Formula & Space group & System & Functional & Remark & E_form [eV atom⁻¹] & lab value \\
\hline
orthorhombic TiBaO3 & C2221 & - & vdW-DF-C09 & doubtful: it includes the strain energy of another functional's geometry & -3.49 & TiBaO3 (P4mm): formation enthalpy = -394.8 kcal/mol \\
Lu3Te2SeH3 & R32 & - & SCAN+rVV10 & - & -1.26 & - \\
cubic TiCaF6 & Fm-3m & - & BEEF-vdW & doubtful: it includes the strain energy of another functional's geometry & -3.75 & - \\
NbVW2Si2C6 & Cm & - & GGA-PBEsol & - & 0.22 & - \\
cubic Ir12V3Sc & Im-3m & - & SOGGA & - & -0.53 & - \\
monoclinic HgAg3Au3Mg2 & Cm & - & GGA-PBEsol & - & -0.27 & - \\
monoclinic Sc3SiSe2 & C2/c & - & GGA-PBEsol & - & -1.43 & - \\
tetragonal Ir2ZrCa & P4/mmm & - & r²SCAN & - & -0.72 & - \\
Cs2In2As2O & C2/m & - & MACE-MPA-0 (machine-learned potential) & - & -0.77 & - \\
tetragonal Al4CuNiRu2 & I4mm & - & SevenNet-0 (machine-learned potential) & - & -0.65 & - \\
orthorhombic La4H3FCl8 & Imm2 & - & SevenNet-0+D3(BJ) (machine-learned potential) & doubtful: it relaxed to a cell whose proportions differ from the given one's by over 8% & -2.30 & - \\
monoclinic Al8Pt4IrCo & C2/m & - & GGA-PBEsol & - & -0.93 & - \\
tetragonal Ta4Hf4TeSe3 & I4mm & - & rVV10 & - & -0.61 & - \\
orthorhombic ZnBeSi2P4 & Ama2 & - & GGA-PBEsol & - & -0.28 & - \\
triclinic Au4Ni4Y5La & P1 & - & HSE06 & - & -0.66 & - \\
monoclinic SnCu2In2 & C2/c & - & PET-MAD-S 1.6 (machine-learned potential) & - & 0.04 & - \\
orthorhombic CdPb3SSe3 & Imm2 & two-dimensional crystal, 1L & r2SCAN+rVV10 & - & -0.51 & - \\
hexagonal Sn5Sc3 & P-62m & - & GGA-PBEsol & - & -0.47 & - \\
monoclinic Pb2SrO2Cl2 & C2/m & two-dimensional crystal, 1L & HSE06 & doubtful: it includes the strain energy of another functional's geometry & -1.72 & - \\
rhombohedral ZrSHBr & R3m & - & rVV10 & - & -1.37 & - \\
tetragonal Ir4Ti4Zr5 & I4/m & - & r²SCAN & - & -0.71 & - \\
tetragonal Al4CoFe3Mn4 & I4mm & - & GGA-PBEsol & - & -0.27 & - \\
Cs4Sn2BrCl3I4 & C2/m & - & TM & doubtful: it includes the strain energy of another functional's geometry & -1.54 & - \\
tetragonal FeVTa & P4/nbm & - & GGA-PBEsol & - & -0.06 & - \\